Computed values

## AgHf2(PO4)3 in R-3c, No. 167
r2SCAN meta-GGA results
lattice mismatch strain on Si(111) (best symmetry-preserving match): 12.8 %
area of the smallest cell lattice-matched to silicon (111) to within 2%: 205 Å²
epitaxial strain on Si(111) (best simple symmetry-preserving lattice match): 12.8 %
ε_misfit on Si(111) (best simple lattice match): 12.8 %

## MnPdGe in P-62m, No. 189
r2SCAN meta-GGA results
lattice mismatch strain on Si(111) (best symmetry-preserving match): 0.8 %
area of the smallest cell lattice-matched to silicon (111) to within 2%: 39 Å²
epitaxial strain on Si(111) (best simple symmetry-preserving lattice match): 0.8 %
ε_misfit on Si(111) (best simple lattice match): 0.8 %

## Fe2MnSi in Fm-3m, No. 225
r2SCAN meta-GGA results
lattice mismatch strain on Si(111) (best symmetry-preserving match): 2.2 %
area of the smallest cell lattice-matched to silicon (111) to within 2%: 167 Å²
epitaxial strain on Si(111) (best simple symmetry-preserving lattice match): 2.2 %
ε_misfit on Si(111) (best simple lattice match): 2.2 %

## Ba3Y4O9 in R32, No. 155
r2SCAN meta-GGA results
lattice mismatch strain on Si(111) (best symmetry-preserving match): 9.4 %
epitaxial strain on Si(111) (best simple symmetry-preserving lattice match): 9.4 %
ε_misfit on Si(111) (best simple lattice match): 9.4 %

## Cs2HfTe3O12 in R-3m, No. 166
r2SCAN meta-GGA results
lattice mismatch strain on Si(111) (best symmetry-preserving match): 6.1 %
epitaxial strain on Si(111) (best simple symmetry-preserving lattice match): 6.1 %
ε_misfit on Si(111) (best simple lattice match): 6.1 %

## CsAlO2 in Fd-3m
r2SCAN meta-GGA results
lattice mismatch strain on Si(111) (best symmetry-preserving match): 16.0 %
area of the smallest cell lattice-matched to silicon (111) to within 2%: 116 Å²
epitaxial strain on Si(111) (best simple symmetry-preserving lattice match): 16.0 %
ε_misfit on Si(111) (best simple lattice match): 16.0 %